Computed values

Calculations on Ni_Ga in GaAs (charge q = 0, 2S = 3, n_def = 1×10²⁰ cm⁻³) with HSE06 (partly with r²SCAN force constants) + T-matrix and Boltzmann transport (remark: the same calculation in r2SCAN missed its lab check; leaves out scattering by the defect's spin or reorientation; from a small supercell, whose images affect the defect strongly) yield a mean phonon-defect scattering rate (0.5 THz) of 0.043 ns⁻¹, a mean phonon-defect scattering rate (1 THz) of 1.5 ns⁻¹, a mean phonon-defect scattering rate (1.5 THz) of 24 ns⁻¹, a mean phonon-defect scattering rate (2 THz) of 25 ns⁻¹, a mean phonon-defect scattering rate (3 THz) of 38 ns⁻¹ and a mean phonon-defect scattering rate (4 THz) of 8.8 ns⁻¹.
Calculations on an isolated 0.75 nm thick (101) slab of Al₂Cu [I4/mcm] (12-atomic-layer slab, Al-terminated on both sides, unrelaxed spacing of 0.34 Å to the subsurface Cu layer, ordered O adlayer of 4.3 atoms/nm² on the top surface) with RPBE on rescaled r²SCAN geometries (remark: this method missed its lab check on elements' work functions) yield a work function (mean of the top and bottom faces) of 4.33 eV.
With hybrid DFT (HSE06), we obtain for a Ga-site vacancy close to the HfO₂/GaN(0001) interface (4.2 Å into the GaN from interface 2, the N face, (000-1), of GaN against HfO2, at a site bonded to 4 N, Fermi level at the VBM of GaN, against α-Ga) (remark: one site in one model; the defect moves or rebonds away from this site; includes a wider rearrangement of the stack; not converged with the cell's size; a hybrid's energy for a metal is a doubtful reference; not checked against measurements) a formation energy (charge +4) of 3.16 eV.
Calculations on perovskite-type SrZrO₃ with 2 Gd and 1 vacancy, both on the Sr sublattice, per 8 formula units (lowest-energy ordering sampled, stress-free Pm structure) with r²SCAN+rVV10 (remark: not checked against measurements) yield a largest displacement of O from its ideal site of 0.67 Å.
With rev-vdW-DF2, we obtain for the reaction Al(N(CH3)2)3Cl* → Al(N(CH3)2)2Cl* + N(CH3)2* on Al/Cu-terminated η2-CuAl(001) (axes b < c < a) (remark: this method puts whole depositions too far uphill) a reaction energy (each species adsorbed separately) of -0.24 eV.
Calculations on an O atom (bonded to C, and to Zr of the surface; O-C 1.27 Å, O-surface Zr 2.20 Å) of intact adsorbed W(CO)6 on pristine monoclinic ZrO₂(-111) (surface concentration Γ = 0.75 nm⁻²) with r²SCAN+rVV10 yield a height above the adsorbate-free surface's top heavy atom of 1.3 Å.
With RPBE-D3//r²SCAN+rVV10, we obtain for CF₂ on α-quartz SiO₂(0001) with 9.7 F per nm² (intact molecule, surface coverage 0.70 nm^-2) (remark: not checked against measurements; at best metastable, as a reacted form is lower in r2SCAN+rVV10) an adsorption energy (negative if bound) of -0.11 eV.
With r²SCAN ΔSCF on r²SCAN+rVV10 geometries, we obtain for a surface O atom (bonded to 2 Hf, and to Si of the adsorbate; 0.1 Å above the adsorbate-free surface's top heavy atom) beside the adsorbed product of the step SiH(NMe2)3 → SiH(NMe2)2* + NMe2* on pristine monoclinic HfO₂(-111) (surface concentration Γ = 0.76 nm⁻²) (remark: its lab check passed, but had no case like this; the product may have lower forms) a core-level O 1s binding energy (from the vacuum level of the adsorbate-free surface, calibrated to one measured line) of 536.64 eV, a core-level O 1s binding-energy shift (relative to the substrate's own line) of 1.16 eV, an initial-state part of the O 1s shift (relative to the substrate's own line) of 0.46 eV and a final-state (screening) part of the O 1s shift (relative to the substrate's own line) of 0.70 eV.
With hybrid DFT (HSE06), we obtain for a nearest-neighbor La_Al–Hf_Al pair in alpha-Al₂O₃ [R-3c] (q = +2, S = 1/2, approximately C1 symmetry) a net spin on all the Al atoms of -0.02 electrons, a net spin on all the Hf atoms of 0.00 electrons, a net spin on all the La atoms of 0.03 electrons and a net spin on all the O atoms of 0.99 electrons.
Calculations on Hf on Se's site in free-standing monolayer 2H-MoSe2 with rev-vdW-DF2 (remark: not checked against measurements) yield a formation energy when neutral (from hcp Hf and solid Se) of 2.51 eV.
With PBEsol on r²SCAN geometries, we obtain for Pdᵢ in Ti₂N [P4₂/mnm] (remark: not checked against measurements) a solution energy (against bulk Pd) of 3.72 eV.
Calculations on a nearest-neighbor Oᵢ–Mo_In pair in bixbyite In₂O₃ (lowest-energy configuration for each charge state) with DD-r²SCAN (remark: not checked against measurements) yield a transition level above valence band (+1/0) of 2.65 eV, a pressure coefficient of the transition level's height above the valence band (+1/0) of 0 meV/GPa and a pressure coefficient of the transition level's depth below the conduction band (+1/0) of 36 meV/GPa.